## single H atom on free-standing 1H-MoS2 (monolayer), O_S substitutional defect on the upper face
transition-state theory on r2SCAN+rVV10 results
remark: not checked against measurements; the atom probably desorbs more easily than it passes; rough, by a factor of ten or more; no tunnelling
base-10 log of the rate constant for penetrating the sheet in s⁻¹, from the site reached on landing from above, at 25 °C: -10.8
log10 of the prefactor for crossing the barrier through the sheet in s⁻¹ (from where it lands from above, 25 °C): 15.4
base-10 log of the rate constant for penetrating the sheet in s⁻¹, from the site reached on landing from above, at 400 °C: 2.6
log10 of the prefactor for crossing the barrier through the sheet in s⁻¹ (from where it lands from above, 400 °C): 14.2

## single N atom on suspended graphene containing a 21.8° pentagon-heptagon tilt grain boundary
transition-state theory on r2SCAN+rVV10 results
remark: not checked against measurements; bonds of the sheet break open; only between two bound sites, not for getting free; leaving the opening costs more; rough, by a factor of ten or more; no tunnelling
log₁₀(k/s⁻¹) for through-sheet barrier crossing from the landing site at 25 °C: -5.4
log₁₀ of the TST pre-exponential factor in s⁻¹ for through-sheet crossing from the landing site, 25 °C: 12.6
log₁₀(k/s⁻¹) for through-sheet barrier crossing from the landing site at 400 °C: 4.8
log₁₀ of the TST pre-exponential factor in s⁻¹ for through-sheet crossing from the landing site, 400 °C: 12.8

## single O atom on free-standing 1L h-BN with a 21.8° 5–7 tilt grain boundary and B–B bonds, the two faces of the relaxed defect are inequivalent, one labelled upper
transition-state theory on r2SCAN+rVV10 results
remark: not checked against measurements; bonds of the sheet break open; only between two bound sites, not for getting free; leaving the opening costs more; rough, by a factor of ten or more; no tunnelling
base-10 log of the rate constant for penetrating the sheet in s⁻¹, from the site reached on landing from above, at 25 °C: -25.2
log10 of the prefactor for crossing the barrier through the sheet in s⁻¹ (from where it lands from above, 25 °C): 12.7
base-10 log of the rate constant for penetrating the sheet in s⁻¹, from the site reached on landing from above, at 400 °C: -3.9
log10 of the prefactor for crossing the barrier through the sheet in s⁻¹ (from where it lands from above, 400 °C): 12.9

## one Se atom on free-standing graphene with a trivacancy
transition-state theory on HSE06-D3(BJ) on r2SCAN+rVV10 geometries results
remark: not checked against measurements; bonds of the sheet break open; only between two bound sites, not for getting free; assumes that the spin changes freely; rough, by a factor of ten or more; no tunnelling
log₁₀(k/s⁻¹) for through-sheet barrier crossing from the landing site at 25 °C: -4.4
log₁₀(k/s⁻¹) for through-sheet barrier crossing from the landing site at 400 °C: 5.1

## atomic chlorine (one atom) on free-standing pristine ML 1H-MoS2
transition-state theory on RPBE-D3(0) on r2SCAN+rVV10 geometries results
remark: not checked against measurements; bonds of the sheet break open; new bonds form within the sheet; the atom probably desorbs more easily than it passes; rough, by a factor of ten or more; no tunnelling
log₁₀(k/s⁻¹) for through-sheet barrier crossing from the landing site at 25 °C: -124.9
log₁₀(k/s⁻¹) for through-sheet barrier crossing from the landing site at 400 °C: -49.1

## single silicon atom on a suspended single-layer 1H-WS2 membrane with one sulfur atom missing from its upper side
transition-state theory on rev-vdW-DF2 on r2SCAN+rVV10 geometries results
remark: not checked against measurements; bonds of the sheet break open; the atom probably desorbs more easily than it passes; assumes that the spin changes freely; rough, by a factor of ten or more; no tunnelling
base-10 log of the rate constant for penetrating the sheet in s⁻¹, from the site reached on landing from above, at 25 °C: -60.8
base-10 log of the rate constant for penetrating the sheet in s⁻¹, from the site reached on landing from above, at 400 °C: -20.0